Sr2GeS4 (P21/m): theory against experiment

Density
- calculated, r2SCAN: 3.52 g/cm³
- calculated, r²SCAN+rVV10: 3.59 g/cm³
- calculated, HSE06: 3.505 g/cm³
- experiment: 3.56 g/cm³ (monoclinic, calculated from X-ray cell)
- experiment: 3.51 g/cm³ (monoclinic)